Simulation summary

formula; space group; system; functional; remark; result
LiYPtPb; F-43m; -; DFT-r2SCAN; -; formation energy -0.83 eV per atom
Sr6Ni4Ga2O17; P-6m2; no spin; r2SCAN+U; -; density 5.22 g/cm³
Zn-doped GaSe (10^17.6 cm⁻³) grown at 800 °C with an anion share of 1; -; -; VASP (PBEsol with hybrid band edges); -; "log10 of the holes per cm³ 15.61; supersaturation -0.0368 eV"
PbSiO3; No. 62; Al_Si center; the study of a defect (r2SCAN, against HSE06's band edges, with one trapped carrier's self-interaction removed); -; defect's formation energy in mid-gap, under the growth that favours it 0.71 eV
CsSbO3; R-3; -; DFT-HSE06; -; computed least direct gap 4.31 eV
Be-doped BAs (10^19 cm⁻³) grown at 900 °C with an anion share of 0; -; -; HSE (25% exact exchange, 33% in cubic BN) defect energies in mass action; in holes, at the solubility limit; log10 of the doping limit per cm³ 19.08
ScSbO3; No. 62; -; DFT-HSE06; -; computed band gap 3.34 eV
neptunium telluride NpTe2; No. 71; -; DFT-r2SCAN; -; "density 8.50 g/cm³; energy above competing phases -26 meV/atom; cohesive energy 4.23 eV/atom; states at Fermi level 0.31 per eV per atom"
Si(111) terminated with 2/3 As and 1/3 H under +0.7% strain; -; -; DFT-HSE06; -; "ionisation potential 5.42 eV; electron affinity 4.34 eV"
rhombohedral LaOF; R-3m; (0001) surface; r2SCAN+rVV10; -; surface energy 0.13 J/m²
GME-type SiO2 at 250 K and 2.5 bar; -; CF4 alone; our DFT code (PBE-D4); -; "heat of adsorption 25.1 kJ/mol; barrier through the crystal 2.24 RT"
4H-SiC, doped with 10^17.6 cm⁻³ Al and 10^19.8 cm⁻³ Ge, grown at 1400 °C with anion share 1; -; -; HSE06 defect energies in mass action; an upper limit; log10 of the compensating charge per cm³ 12
intermetallic CsPd3Bi2; No. 164; -; r2SCAN+rVV10; -; volume 26.9 Å³ per atom
Sc/AlN (14 ML)/GaN at +0.5% strain with In in channel plane 3; -; -; our DFT code (PBE); planes in order from the GaN; "sheet density 44.9 10¹²/cm²; mean barrier height 1.23 eV; least buckling of a nitride plane 0.56 Å; depth of the electron gas 5.61 Å; subband splitting 0.965 eV"
intermetallic TlBi; No. 221; -; r2SCAN+rVV10; -; "density 11.44 g/cm³; energy above competing phases 126 meV/atom; cohesive energy 2.35 eV/atom; states at Fermi level 0.56 per eV per atom"
HF with trifluoroacetic acid, 260 °C, 10000 Pa; -; -; B3LYP-D3(BJ) saddle energies with OrbMol vibrations in Eyring rates; the pressure is the additive's, beside 1,000 Pa of HF; "helper's share of the nitride's rate 0.97; log10 of the nitride's etch rate in nm/min -1.24; log10 of the selectivity for nitride 4.24"